Simulation summary

## bare Ru(0001), Ti atom (bonded to 4 Br, and to 4 Ru of the surface) of intact adsorbed TiBr4, coverage 0.99 per nm²
PBEsol ΔSCF on r²SCAN+rVV10 geometries results
remark: its lab check passed, but had no case like this; partly dissociated, with a bond stretched by over 18%; its calibration, in a metal, may not carry over; less sure for a transition metal in a compound
Ti 2p3/2 core-level binding energy relative to E$_{F}$ (calibrated against one experimental peak): 454.39 eV

## splitting of a free Mo(CF$_{3}$)Cl$_{5}$ molecule into neutral Mo(CF$_{3}$)Cl$_{4}$ and Cl fragments
ωB97M-V//ωB97X-D3(BJ) results
remark: not checked against measurements
ΔE$_{diss}$(0 K): 1.25 eV

## Mn at the Σ3 (111)[1-10] symmetric tilt grain boundary (coherent twin) in fcc Cu, 1.51 solute atoms per nm²
RPBE results
remark: the same calculation in r2SCAN missed its lab check; the solute's site lies off the boundary plane
min. E$_{seg}$, E(most stable segregation site) − E(most stable site in bulk Cu): 0.02 eV

## O-vacancy defect near the Al$_{2}$O$_{3}$–4H-SiC(0001) interface, depth 3.1 Å in a-Al$_{2}$O$_{3}$ from interface 2 with the C face (000$\bar{1}$) of 4H-SiC, site with 3 Al neighbours
r2SCAN results
remark: one site in one model; shallow levels aren't counted; a nearby site is lower; a lower state of another sort isn't counted; a lower structure may be missing
q(E$_{F}$ = E$_{VBM}$), 4H-SiC: 2 e
most stable charge state when E$_{F}$ lies at the CBM of 4H-SiC: 0.00 e